| Crystal | Symmetry | System | Theory | Remark | Result | experiment |
|---|---|---|---|---|---|---|
| monoclinic Y<sub>2</sub>ScAlO<sub>6</sub> | C2/m | oxygen-site chlorine (3-fold site), 1/36 substitution | evGW@r2SCAN | - | calculated largest energy gap near the Fermi level 4.412 eV; calculated energy separation between the highest filled and lowest empty states 2.212 eV | - |
| tetragonal CaRhNiSi<sub>2</sub> | I-4m2 | - | MACE-MPA-0 (machine-learned potential) | - | lowest zone-center optical phonon frequency (negative if imaginary) 141.5 cm^-1 | - |
| tetragonal CaMgLaAg | P4mm | magnesium-site cadmium, 1/8 substitution | r²SCAN | - | substitutional energy -0.6 eV | - |
| monoclinic YNiZn<sub>3</sub> | P2<sub>1</sub>/m | (001) face, 13.0 Å thick | vdW-DF | doubtful: it includes the strain energy of another functional's geometry | surface energy 1.4 J m⁻² | - |
| orthorhombic Cd<sub>4</sub>HgS<sub>4</sub>Se | Imm2 | (010) face, 8.3 Å thick | TASK | - | calculated minimum direct band gap 2.149 eV | - |
| monoclinic Sc<sub>3</sub>In<sub>3</sub>Ga<sub>2</sub>N<sub>8</sub> | Cm | neutral indium-on-gallium antisite defect (5-fold site), supercell size: 48 atoms, reference: pure elements | r2SCAN+D3(BJ)+SOC | doubtful: it includes the strain energy of another functional's geometry | E<sub>form</sub> 0.3 eV | - |
| monoclinic Co<sub>2</sub>Ni<sub>4</sub>CuPt<sub>3</sub> | C2 | - | GGA-PBEsol | - | total magnetic moment per atom 0.7 μB/atom | - |
| monoclinic Ca<sub>5</sub>As<sub>4</sub>P<sub>4</sub> | C2/m | arsenic-site sulfur, 1/8 substitution | HSE | - | calculated largest energy gap near the Fermi level 0.617 eV; calculated energy separation between the highest filled and lowest empty states 0.000 eV | - |
| orthorhombic Zr<sub>2</sub>CuP | Amm2 | neutral missing zirconium atom (next to 4 Cu and 3 P), supercell size: 28 atoms | r²SCAN | - | mean outward displacement of first-shell atoms from the defect site -0.167 Å; displacement d<sub>max</sub> of the most displaced host atom 0.399 Å | - |
| PdAu3 | Pmm2 | - | r2SCAN+D3(BJ) | - | density of states within about 0.4 eV of the Fermi energy 0.334 states/eV per atom | - |
| BaZrIr | P4/nmm | neutral Ba vacancy, 24-atom cell | GGA-PBEsol | - | density of states within about 0.4 eV of the Fermi energy 0.858 states/eV per atom | - |
| orthorhombic CuAlSTe | I2<sub>1</sub>2<sub>1</sub>2<sub>1</sub> | aluminum-site tin, 1/8 substitution | PET-OMAD-S (machine-learned potential) | - | substitutional energy 1.7 eV | - |
| orthorhombic Cr<sub>2</sub>Te<sub>2</sub>BrI | Pmm2 | ultrathin sheet, 2-layer slab | r2SCAN+D3(BJ) | - | density of states within about 0.2 eV of the Fermi energy 0.187 states/eV per atom; spin polarisation near the Fermi level 69.37 %; largest on-site spin moment 3.264 μB | - |
| trigonal AcScTeO<sub>6</sub> | P312 | (11-20) face, 10.7 Å thick | GGA-PBEsol | - | electron affinity χ 4.3 eV | - |
| tetragonal La<sub>8</sub>PtPd<sub>5</sub> | I-4 | neutral missing lanthanum atom (next to 3 Pd), supercell size: 28 atoms, reference: pure elements | r²SCAN | - | E<sub>form</sub> 1.8 eV | - |
| FeTa2S6 | C2/m | sheet, 1 layer | HISS | - | total magnetic moment per atom 0.2 μB/atom | - |
| tetragonal Ti<sub>5</sub>Fe<sub>4</sub>Rh | P4/mmm | - | r²SCAN | doubtful | formation energy from the elements -0.4 eV per atom | - |
| Ba5In2Sn | Fmmm | Ga substituting for Sn, 1 in 4 | optPBE-vdW | - | density of states within about 0.4 eV of the Fermi energy 1.144 states/eV per atom | - |
| hexagonal TaW<sub>3</sub>S<sub>2</sub>Se<sub>6</sub> | P-6m2 | selenium-site phosphorus (site 1 of 3), 1/18 substitution | r²SCAN | - | density of states within about 0.4 eV of the Fermi energy 0.166 states/eV per atom | - |
| CaFeSn3 | I4mm | (100) surface, 7.1 Å film | HSE | doubtful: the cells may differ in a second way, such as a distortion that only some of them made, so their differences needn't come from the stated change | total magnetic moment per atom 0.6 μB/atom | - |
| monoclinic Mg<sub>3</sub>GeSi<sub>4</sub>N<sub>8</sub> | C2 | neutral missing nitrogen atom (site 3 of 4), supercell size: 32 atoms | r²SCAN | - | displacement d<sub>max</sub> of the most displaced host atom 1.303 Å | - |
| rhombohedral Ta<sub>2</sub>V<sub>3</sub>Ni | R-3m | neutral tantalum-on-vanadium antisite defect, supercell size: 24 atoms, reference: pure elements | HSE | doubtful: it includes the strain energy of another functional's geometry | E<sub>form</sub> 0.4 eV | - |
| monoclinic Ti<sub>8</sub>C<sub>3</sub>N<sub>2</sub> | C2/m | - | GGA-PBEsol | - | volume 12 Å3/atom | - |
| tetragonal HfNiSi<sub>2</sub> | P4/nmm | (100) face, 11.0 Å thick | GGA-PBEsol | - | vacuum work function 4.4 eV | - |
| triclinic Ga<sub>4</sub>Al<sub>3</sub>Sb<sub>7</sub> | P1 | - | r²SCAN | - | length of lattice vector a 6.153 Å; lattice parameter b 7.536 Å; cell length c 9.728 Å | - |
| hexagonal Co<sub>2</sub>As | P-62m | - | r²SCAN | - | density of states within about 0.4 eV of the Fermi energy 0.745 states/eV per atom; spin polarisation near the Fermi level -40.32 %; largest on-site spin moment 1.423 μB | - |
| YRh<sub>2</sub>Ga<sub>2</sub> | - | slab model of the (100) surface, thickness ≈ 8 Å, indices referred to the ordered cell | GGA-PBEsol | - | density of states within about 0.2 eV of the Fermi energy 0.490 states/eV per atom | - |
| hexagonal LaNiGe | P6<sub>3</sub>/mmc | (11-20) face, 8.2 Å thick | HISS | - | vacuum work function 3.7 eV | - |
| monoclinic Cd<sub>8</sub>O<sub>2</sub>SeS<sub>5</sub> | Pm | - | SevenNet-l3i5+D3(BJ) (machine-learned potential) | - | formation energy from the elements -0.7 eV per atom | - |
| tetragonal FeCoAl<sub>2</sub> | P4/mmm | aluminum-site mercury, 25% Hg-doped, under +2.25% (001) epitaxial strain | GGA-PBEsol | - | density of states within about 0.4 eV of the Fermi energy 0.948 states/eV per atom; spin polarisation near the Fermi level -41.97 %; total spin moment per cell 2.188 μB; largest on-site spin moment 1.145 μB | - |
| tetragonal KMnCl<sub>3</sub> | P4/mbm | - | BLYP | not the ground state | formation energy from the elements -1.8 eV per atom | KMnCl3 (phase not stated): formation enthalpy = -223.4 kcal/mol (298 K, solution calorimetry) |
| orthorhombic Rh<sub>5</sub>Al | Cmmm | (010) face, 11.4 Å thick | HSE | - | vacuum work function 4.7 eV | - |